Calculated properties

crystal; space group; system; method; remark; result
SrGeV2O8; P-3, #147; -; CAM-B3LYP+SOC; -; calculated energy band gap 8.0 eV
RuCoPbO6; P312; at 4 GPa; MACE-MPA-0 (machine-learned potential); -; volume per atom 12 Å3/atom
CuPt-ordered In2AsSb; R3m; -; PET-OMAD-S (machine-learned potential); -; B0 45 GPa
Ag2InO4; I41/a; -; r2SCAN; -; ΔEf -0.7 eV per atom
ordered CdSe0.6Te0.4; R3m, #160; +0.75% [0001] uniaxial strain; HSE06; -; lowest ω_opt(Γ) (< 0 if imaginary) 22.78 cm-1
LaTi3; P-6m2, #187; -; PBEsol; without LO-TO splitting; highest Γ-point phonon frequency 247 cm-1
HfSnPtSe6; Cm, #8; -; optB86b-vdW; doubtful: it includes the strain energy of another functional's geometry; ΔEf -0.7 eV per atom
ordered TiPtCuIn0.5Al0.5; P-4m2, #115; -; PBEsol; -; "DOS within ~0.2 eV of EF 0.433 states/eV per atom; polycrystalline shear modulus in the Voigt-Reuss-Hill approximation 42.74 GPa; Young's modulus E in the Hill approximation 118.3 GPa; elastic modulus C11 266.9 GPa; elastic modulus C12 78.57 GPa; elastic modulus C13 163.6 GPa"
NaAg3Cl2I2; C2; -; PBEsol; -; ΔEf -0.7 eV per atom
CoGe2; Cmce, #64; [001], [100] shear strain component = +5.4%; mBEEF; -; DOS within ~0.4 eV of EF 0.418 states/eV per atom
GaPO2Se2; P1, #1; -; PBEsol; -; ΔEf -1.1 eV per atom
BaSn2I6; R-3m; -; rVV10; without LO-TO splitting; highest Γ-point phonon frequency 137 cm-1
LiLuNiSn; F-43m, #216; ε_biax = -2% in the (001) plane; HSE06; -; calculated energy band gap 0.5 eV
RbKTl2Br3Cl; Pm; -; r2SCAN; -; effective mass of electrons 0.46 m_e
Na4GaBr5; I4/m, #87; -; r2SCAN; -; orientationally averaged effective hole mass (harmonic average) 0.604 m_e
MnP-type IrSi; -; -; PBEsol; -; B0 237 GPa
SbSeCl; C2/m; +3% biaxial strain in the (100) plane; HISS+SOC; -; calculated minimum vertical band gap 2.069 eV
ordered K0.5Rb0.5AlTe2; P2/m, #10; -; PET-OMAD-S (machine-learned potential); -; ΔEf -0.7 eV per atom
Mg2SnHg3Se3Te3; Cm, #8; -; HSE06; -; "D_calc 5.982 g/cm³; mean nearest-neighbor separation 2.698 angstrom; a-axis length 7.967 angstrom; unit-cell parameter b 13.73 angstrom; c 7.539 angstrom; β (conventional cell) 110.8 °"
Zr4Sc2C3; C2/m; -; LDA; -; DOS within ~0.4 eV of EF 0.716 states/eV per atom
Ti3Al; I4/mmm; on the lattice of Ti3In; r2SCAN; doubtful; "ωp ∥ c 2.037 eV; ρλ along the c-axis 32.97 10⁻¹⁶ Ω m²"
Ba2SrNP; P4/mmm, #123; -; LDA; -; volume per atom 28 Å3/atom
AuAg; Pmmn, #59; -; AM05; -; volume per atom 17 Å3/atom
NbVMo; P3m1, #156; -; LDA; -; calculated energy band gap 0.0 eV